DFT results

crystal  case  method  calculated width of the largest electronic gap close to E_F [eV]  calculated HOMO-LUMO gap [eV]
ScPS4  neutral S vacancy (site 2 of 4) in a sheet, 36-atom cell  HSE  2.401  2.401